Computed values

MgS2 (Pa-3) by r2SCAN → conduction-band effective mass 0.88 m₀
trigonal CdZnPdF₆ (P3̄1c, No. 163) by r2SCAN → E above hull 36 meV per atom, cohesive energy (E_coh) 3.45 eV/atom, calculated density 5.48 g/cm3
orthorhombic YCo₆Sn₆ (Immm, No. 71) by r2SCAN → shortest Co–Sn distance 2.64 angstrom, shortest Y–Sn distance 2.92 angstrom
Ti3Rh2Cu (P4/mmm) by r2SCAN → R(450 nm) 43 %, R(550 nm) 40 %, R(633 nm) 51 %, R(650 nm) 53 %
triclinic tetraboron carbide (B₄C) (P1, No. 1) by r2SCAN → enthalpy of formation 0.0 eV/atom [measured: B4C (R-3m): formation enthalpy -72 kJ/mol]
TlCeZnSe3 (Cmcm) by r2SCAN+rVV10 → E above hull 36 meV per atom, cohesive energy (E_coh) 4.04 eV/atom, calculated density 6.35 g/cm3, formation energy with SOC -1.263 eV/atom
BaPd5Al2 (Immm) by r2SCAN (remark: metallic, and in good metals electrons carry most of the heat) → B/G ratio 2.35, vl 4.25 km s⁻¹, transverse sound velocity 2.22 km s⁻¹, average sound velocity 2.48 km s⁻¹, Debye temperature (ΘD) 279 K, minimum lattice thermal conductivity 0.69 W m-1 K-1
Ir2CrGe (I4/mmm) by HSE06 → theoretical bandgap energy 0.0 eV
La2Au6Ge3 (P-62m) by r2SCAN → imaginary part of the interband dielectric function at 0.5 eV 82, imaginary part of the interband dielectric function at 0.75 eV 55, imaginary part of the interband dielectric function at 1 eV 35, imaginary part of the interband dielectric function at 1.25 eV 30, imaginary part of the interband dielectric function at 1.5 eV 21, imaginary part of the interband dielectric function at 2 eV 15
tetragonal LaPd₁₂Bi₃ (P4/mmm, No. 123) by r2SCAN → ρ × λ (worst axis) 85.2 ×10⁻¹⁶ Ω m²
hexagonal La₂CuZnSi₂ (P6̄m2, No. 187) by r2SCAN → shortest Cu–Si distance 2.42 angstrom, shortest Zn–Si distance 2.42 angstrom, shortest La–Cu distance 3.20 angstrom
rhombohedral LiCa₂IO₆ (R3̄, No. 148) by r2SCAN → shortest I–O distance 1.87 angstrom, shortest Li–O distance 2.10 angstrom, shortest Ca–O distance 2.34 angstrom
monoclinic Y₆Bi₂Sb₃Te (C2/m, No. 12) by r2SCAN+rVV10 → imaginary part of the interband dielectric function at 3 eV 11, imaginary part of the interband dielectric function at 5 eV 10
orthorhombic CaAg₂GeSe₄ (Pmn2₁, No. 31) by r2SCAN+rVV10 → Ge-site Vzz 1.42 ×10²¹ V/m², quadrupole asymmetry parameter for germanium 0.86, magnitude of the Ge quadrupole coupling constant 6.72 MHz, highest nuclear quadrupole resonance frequency of germanium 1.05 MHz
triclinic C₁₇H₁₁Br₂NO₂ (P1̄, No. 2) by r2SCAN+rVV10 → hole mass 14° off the bc-plane normal 3.3 m₀, hole mass mh at 11° off the b-axis 4.8 m₀
orthorhombic CoSbSe (Pmn2₁, No. 31) by r2SCAN → bulk modulus 110 GPa